DFT results

- monoclinic HfO2 [P21/c], S on O's site next to a vacancy of O, charge +2, on the O site with 3 Hf at 2.04 to 2.14 Å, atom: Hf with 5 O at 2.02 to 2.17 Å and 1 S at 2.43 Å, 2.3 Å from the defect: r2SCAN meta-GGA Hf Bader charge q (ground state) 2.53 e, Hf Bader charge variation ΔQ with respect to the perfect lattice -0.12 e